1. ZnAuF5 in P-1: r²SCAN electronic permittivity 2.90, ionic permittivity 2.94, refractive index 1.70, birefringence 0.296, reflectance below the gap 0.068, electronic polarisability 9.02 Å³ per formula unit
2. Cs3Cr2Cl9 in P63/mmc: r²SCAN+U+rVV10 and HSE06 electronic permittivity 2.97, ionic permittivity 2.16, refractive index 1.72, birefringence 0.045, reflectance below the gap 0.071, electronic polarisability 37.2 Å³ per formula unit
3. C4H10CaN2O5 in P-1: r²SCAN and r²SCAN+rVV10 electronic permittivity 2.56, ionic permittivity 2.33, refractive index 1.60, birefringence 0.103, reflectance below the gap 0.053, electronic polarisability 14.9 Å³ per formula unit
4. PdPtTeO6 in P-31c: HSE06 electronic permittivity 5.74, refractive index 2.40, birefringence 0.260, reflectance below the gap 0.169, electronic polarisability 15.7 Å³ per formula unit
5. CsNdHgSe3 in Cmcm: r²SCAN and r²SCAN+rVV10 electronic permittivity 5.70, ionic permittivity 7.27, refractive index 2.39, birefringence 0.429, reflectance below the gap 0.168, electronic polarisability 28.1 Å³ per formula unit
6. Na3Ca2BiO6 in Fddd: r²SCAN electronic permittivity 3.52, ionic permittivity 6.98, refractive index 1.88, birefringence 0.084, reflectance below the gap 0.093, electronic polarisability 17.5 Å³ per formula unit
7. CsBrO3 in R3m: r²SCAN electronic permittivity 2.72, ionic permittivity 2.84, refractive index 1.65, birefringence 0.122, reflectance below the gap 0.060, electronic polarisability 8.76 Å³ per formula unit; vs measured: refractive index = 1.601 (hexagonal, at 589 nm, along c)
8. PtCrSbO6 in P42nm: HSE06 electronic permittivity 5.33, refractive index 2.31, birefringence 0.208, reflectance below the gap 0.157, electronic polarisability 13.8 Å³ per formula unit
9. KMn(CO3)F in P-6c2: r²SCAN+U and HSE06 electronic permittivity 2.40, ionic permittivity 4.14, refractive index 1.55, birefringence 0.116, reflectance below the gap 0.046, electronic polarisability 7.28 Å³ per formula unit
10. Mg2GaSbO6 in R3: r²SCAN electronic permittivity 3.67, ionic permittivity 7.71, refractive index 1.92, birefringence 0.004, reflectance below the gap 0.099, electronic polarisability 11.7 Å³ per formula unit
11. elpasolite Rb2NaYF6: HSE06 electronic permittivity 2.01, refractive index 1.42, birefringence 0.000, reflectance below the gap 0.030, electronic polarisability 10.3 Å³ per formula unit
12. full-Heusler Sr2AuBi: HSE06 electronic permittivity 22.5, refractive index 4.74, birefringence 0.000, reflectance below the gap 0.424, electronic polarisability 25.9 Å³ per formula unit